Simulation summary

amorphous Ni54Ti27Hf19 was studied in r²SCAN (remark: a learned potential made the glass), where its Kubo-Greenwood resistivity at 300 K equals 198 μΩ·cm.
melt-quenched amorphous Zr$_{7}$B$_{3}$ was studied in r²SCAN (remark: a learned potential made the glass), where its Kubo-Greenwood resistivity at 300 K equals 186 μΩ·cm.
Within r²SCAN, amorphous Ta61Zr26N13 (remark: a learned potential made the glass; some cells are partly ordered) is found to have a Kubo-Greenwood resistivity at 300 K of 175 μΩ·cm.
Within r²SCAN, melt-quenched amorphous Ni$_{3}$Nb$_{2}$ (remark: a learned potential made the glass) is found to have a Kubo-Greenwood resistivity at 300 K of 142 μΩ·cm.
melt-quenched amorphous WNi (atomic ratio W:Ni = 74:26) was studied in r²SCAN (remark: a learned potential made the glass), where its Kubo-Greenwood resistivity at 300 K equals 139 μΩ·cm.
melt-quenched amorphous NiIrTa (atomic ratio Ni:Ir:Ta = 52:39:9) was studied in r²SCAN (remark: a learned potential made the glass; some cells are partly ordered), where its Kubo-Greenwood resistivity at 300 K equals 102 μΩ·cm.
Within r²SCAN, amorphous Ni70Pd30 (remark: a learned potential made the glass; some cells are partly ordered) is found to have a Kubo-Greenwood resistivity at 300 K of 59.7 μΩ·cm.
amorphous W70B30 was studied in r²SCAN (remark: a learned potential made the glass), where its Kubo-Greenwood resistivity at 300 K equals 164 μΩ·cm.
Within r²SCAN, melt-quenched amorphous WSi (atomic ratio W:Si = 61:39) (remark: a learned potential made the glass) is found to have a Kubo-Greenwood resistivity at 300 K of 187 μΩ·cm.
melt-quenched amorphous MoTiTa (atomic ratio Mo:Ti:Ta = 72:16:12) was studied in r²SCAN (remark: a learned potential made the glass; some cells are partly ordered), where its Kubo-Greenwood resistivity at 300 K equals 116 μΩ·cm.
Within r²SCAN, melt-quenched amorphous TiLaNb (atomic ratio Ti:La:Nb = 55:27:18) (remark: a learned potential made the glass; the alloy has partly unmixed) is found to have a Kubo-Greenwood resistivity at 300 K of 152 μΩ·cm.
Within r²SCAN, melt-quenched amorphous ZrCu (atomic ratio Zr:Cu = 64:36) (remark: a learned potential made the glass) is found to have a Kubo-Greenwood resistivity at 300 K of 165 μΩ·cm.
Within r²SCAN, melt-quenched amorphous WSi (atomic ratio W:Si = 79:21) (remark: a learned potential made the glass; some cells are partly ordered) is found to have a Kubo-Greenwood resistivity at 300 K of 164 μΩ·cm.
Within r²SCAN, glassy WSi (atomic ratio W:Si = 44:56) (remark: a learned potential made the glass) is found to have a Kubo-Greenwood resistivity at 300 K of 265 μΩ·cm.
melt-quenched amorphous ZrPtSiP (atomic ratio Zr:Pt:Si:P = 68:5:8:19) was studied in r²SCAN (remark: a learned potential made the glass), where its Kubo-Greenwood resistivity at 300 K equals 198 μΩ·cm.
amorphous Zr77P23 was studied in r²SCAN (remark: a learned potential made the glass), where its Kubo-Greenwood resistivity at 300 K equals 188 μΩ·cm.
Within r²SCAN, melt-quenched amorphous ZrSi (atomic ratio Zr:Si = 64:36) (remark: a learned potential made the glass) is found to have a Kubo-Greenwood resistivity at 300 K of 214 μΩ·cm.
Mg-B-Ti-Zr glass (21 at.% B, 21 at.% Ti and 18 at.% Zr, balance Mg) was studied in r²SCAN (remark: a learned potential made the glass; the alloy has partly unmixed), where its Kubo-Greenwood resistivity at 300 K equals 193 μΩ·cm.
Within r²SCAN, melt-quenched amorphous WNiNbMo (atomic ratio W:Ni:Nb:Mo = 62:14:13:11) (remark: a learned potential made the glass; some cells are partly ordered) is found to have a Kubo-Greenwood resistivity at 300 K of 128 μΩ·cm.